First-principles data

| formula | symmetry | system | theory | remark | specific surface energy [J m⁻²] |
|---|---|---|---|---|---|
| PdAu | P4/nmm | (100) surface, 5.7 Å film | PBE | - | 1.16 |
| Cd3SSe2 | P-3m1 | (11-20) surface, 3.9 Å film | RPBE | doubtful: it includes the strain energy of another functional's geometry | 0.22 |
| tetragonal LaVO4 | I41/amd | (110) surface plane, 5.3 Å film | LDA | doubtful: it includes the strain energy of another functional's geometry | 0.85 |
| In6P5As | Cm | (010) surface plane, 12.5 Å film | PBEsol | - | 0.70 |
| SrCu2O3 (strontium copper oxide) | Pmmn | (100) surface plane, 8.0 Å film | MACE-MPA-0 (machine-learned potential) | - | 0.69 |
| Cd2ZnS2Se | Imm2 | (010) surface, 6.1 Å film | PBE | doubtful: it includes the strain energy of another functional's geometry | 0.39 |
| WN (tungsten nitride) | P63mc | (10-10) surface plane, 5.0 Å film | PBE | doubtful: it includes the strain energy of another functional's geometry | 1.02 |
| ZrV2N3 | P-3m1 | (10-10) surface, 7.8 Å film | r²SCAN | - | 1.89 |
| InGaPSb | P3m1 | (11-20) surface plane, 8.5 Å film | PBE | - | 0.16 |
| C40 VSi2 | P6422 | (0001) surface plane, 8.4 Å film | MACE-MPA-0 (machine-learned potential) | - | 1.93 |
| cubic Mg2Ge | - | (111) surface plane, 7.3 Å film | PW91 | doubtful: it includes the strain energy of another functional's geometry | 0.57 |
| Al2PAs | R3m | (11-20) surface, 15.8 Å film | LDA | doubtful: it includes the strain energy of another functional's geometry | 0.97 |
| ZrTi2C3 (zirconium titanium carbide) | P-3m1 | (10-10) surface plane, 11.0 Å film | RPBE | doubtful: it includes the strain energy of another functional's geometry | 3.75 |
| MgCdSSe | R3m | (11-20) surface plane, 4.2 Å film | MACE-MPA-0 (machine-learned potential) | - | 0.31 |
| KTlCl2 (potassium thallium chloride) | P-3m1 | (10-10) surface plane, 7.5 Å film | PBE+D4 | doubtful: it includes the strain energy of another functional's geometry | 0.22 |
| wurtzite GaSb | P63mc | (11-20) surface, 12.8 Å film | SevenNet-0 (machine-learned potential) | - | 0.33 |
| TiVGe2 (titanium vanadium germanide) | Imm2 | (100) surface plane, 6.4 Å film | PBE | doubtful: it includes the strain energy of another functional's geometry | 1.57 |
| Cs2HgO2 (cesium mercury oxide) | I4/mmm | (110) surface plane, 6.4 Å film | CHGNet 0.3.0+D3(BJ) (machine-learned potential) | - | 0.21 |
| ScCoSi (scandium cobalt silicide) | Pnma | (010) surface plane, 8.0 Å film | PBE | - | 2.07 |
| ScAgCdAl intermetallic | F-43m | (110) surface plane, 7.0 Å film | PBEsol | - | 1.15 |
| CrMn2Se3 | Immm | (100) surface, 3.7 Å film | PBEsol | - | 0.57 |
| CuGaSSe | Cc | (010) surface plane, 7.7 Å film | LDA | doubtful: it includes the strain energy of another functional's geometry | 0.59 |
| In2Ga3N2As3 | Imm2 | (100) surface plane, 5.8 Å film | rSCAN | doubtful: it includes the strain energy of another functional's geometry | 0.79 |
| La2O2Se | P-3m1 | (11-20) surface, 8.1 Å film | SevenNet-0+D3(BJ) (machine-learned potential) | - | 0.99 |